Compound; Space group; Case; Method; Result
Ni3Si; Pm-3m; Cr migration by the vacancy mechanism, on Ni's site, paired with a vacancy of Ni; r²SCAN; "Bader charge of Cr in the lowest-energy configuration 0.79 e; μ(Cr) in the lowest-energy state 2.78 μ_B; relaxation volume in the lowest-energy state 0.8 Å3; minimum Cr-Ni distance in the ground state 2.42 Å; minimum Cr-Si distance in the ground state 2.49 Å"
cubic NiAl; Pm-3m; Cr diffusion by exchange with a vacancy, on the Ni sublattice, in a pair with one Ni vacancy; r²SCAN; "Bader charge of Cr in the lowest-energy configuration -0.27 e; μ(Cr) in the lowest-energy state 2.94 μ_B; relaxation volume in the lowest-energy state 2.4 Å3; minimum Cr-Al distance in the ground state 2.56 Å; minimum Cr-Ni distance in the ground state 2.80 Å"
W; Pm-3n; Cr migration by the vacancy mechanism, on W's site, paired with a vacancy of W; r²SCAN; "Bader charge of Cr in the lowest-energy configuration 0.27 e; μ(Cr) in the lowest-energy state 0 μ_B; relaxation volume in the lowest-energy state -10.8 Å3; minimum Cr-W distance in the ground state 2.75 Å"
TaB2; P6/mmm; Cr migration by the vacancy mechanism, on Ta's site, paired with a vacancy of Ta; r²SCAN; "Bader charge of Cr in the lowest-energy configuration 1.08 e; μ(Cr) in the lowest-energy state 2.76 μ_B; relaxation volume in the lowest-energy state -6.3 Å3; minimum Cr-B distance in the ground state 2.40 Å; minimum Cr-Ta distance in the ground state 3.09 Å"